DFT results

formula & space group & case & theory & remark & result \\
\hline
InGaAl2Sb4 & P-42m & Ge_In defect, 1 in every 6 substituted & DFT (PBEsol) & - & ΔE_sub 0.3 eV \\
PbCl3 & Fm-3m & - & DFT (r2SCAN) & - & ΔE_f -0.9 eV atom⁻¹ \\
BaTiF6 & - & (11-20) film, about 7 Å thick, with H for the outermost F & N12-SX & - & calculated energy gap 4.3 eV \\
(010)-oriented Ba2Au6AgZn surface & C2/m & 10.3 Å slab & DFT (PBEsol) & - & N(E) within ~0.2 eV of E_F 0.399 states/eV per atom \\
(10-10)-oriented Zr6CO2 surface & P-31m & 9.7 Å slab & DFT (r2SCAN) & - & mean nearest-neighbour distance 2.222 Å; distance between the top and bottom atomic planes of the slab 7.964 Å; minimum distance between any two atoms 2.136 Å \\
Mg2PdGa8 & Cmmm & Pb_Ga defect (site 1 of 3), 1 in every 24 substituted & optB88-vdW & - & N(E) within ~0.4 eV of E_F 0.365 states/eV per atom \\
Ca2Pt2In3Sn & Cm & Na_Ca defect (next to 8 In, 3 Pt and 2 Sn), 1 in every 8 substituted & DFT (PBEsol) & - & N(E) within ~0.4 eV of E_F 0.372 states/eV per atom \\
Fe3AlInSi3 & P-1 & - & DFT-LDA & doubtful: it includes the strain energy of another functional's geometry & formation energy referenced to the P-1 phases of Fe3Al2Si3 and Fe3In2Si3 -15.38 meV atom⁻¹ \\
MgTa3Fe8 & P3m1 & Mg_Ta⁰ defect (next to 12 Fe, 1 Mg and 3 Ta), relative to the pure elements, supercell of 36 atoms & DFT (r2SCAN) & doubtful: it includes the strain energy of another functional's geometry & formation energy E_f 0.4 eV \\
rock-salt AgF & Fm-3m & (001) surface, 12.2 Å film & DFT (r2SCAN) & doubtful: it includes the strain energy of another functional's geometry & surface energy σ 0.3 J/m2 \\
(11-20)-oriented CoNi3Cu4 surface & R3m & 3.7 Å slab & MACE-MPA-0 (machine-learned potential) & - & surface energy σ 1.9 J/m2 \\
(001)-oriented TiNiAl2 surface & Cmcm & 15.6 Å slab & DFT (r2SCAN) & - & mean nearest-neighbour distance 2.408 Å; distance between the top and bottom atomic planes of the slab 14.96 Å; minimum distance between any two atoms 2.342 Å \\
rock-salt SrS & Fm-3m & neutral Sr interstitial, 32-atom cell, S-rich & PBEsol+D3 & doubtful: it includes the strain energy of another functional's geometry & formation energy E_f 8.6 eV \\
RbCrI3 & P-1 & - & ωB97X & doubtful & calculated HOMO-LUMO gap 6.195 eV \\
NaLiTe & Pnma & (010) surface, 9.1 Å film & DFT (r2SCAN) & - & IP 4.8 eV \\
(100)-oriented CaTiIr2Ge surface & I-4m2 & 6.0 Å slab & mBEEF & - & N(E) within ~0.2 eV of E_F 0.520 states/eV per atom \\
Na2AgTl3S6 & C2/m & - & hybrid DFT (HSE06) & doubtful & CBM effective mass 0.48 m₀ \\
Ti8Pb3SiN4 & R-3m & - & DFT (PBEsol) & - & N(E) within ~0.4 eV of E_F 0.671 states/eV per atom; polycrystalline shear modulus in the Voigt-Reuss-Hill approximation 62.22 GPa; isotropic Young's modulus in the Voigt–Reuss–Hill (VRH) scheme 163.0 GPa; elastic stiffness constant C11 259.8 GPa; elastic stiffness constant C12 99.03 GPa; elastic stiffness constant C13 80.56 GPa \\
(010)-oriented InBNP surface & Cm & 4.5 Å slab & hybrid DFT (HSE06) & - & calculated smallest direct gap 1.108 eV \\
(110)-oriented Ta3NbMo2 surface & P4/mmm & 4.5 Å slab & hybrid DFT (HSE06) & - & workfunction 4.6 eV \\
(110)-oriented V3GaC surface & Cmcm & 8.5 Å slab & MACE-MPA-0 (machine-learned potential) & - & surface energy σ 2.7 J/m2 \\
(11-20)-oriented Cd4ZnS4Te surface & R3m & 6.2 Å slab & HISS+SOC & - & calculated energy gap 2.7 eV \\
Ga3Al4N7 & R-3m & Zn_Al defect (site 2 of 2), dopant: Zn, 25% & MS-PBEl & doubtful: the moment doesn't fit the electron count, so bands are partly filled on this k-mesh & total magnetization of the cell 0.805 μB; max. atomic spin moment m_s 0.297 μB \\
Pd3ZnIn2 & P4/mmm & - & PET-MAD-S 1.6 (machine-learned potential) & - & volume 16 Å³ per atom \\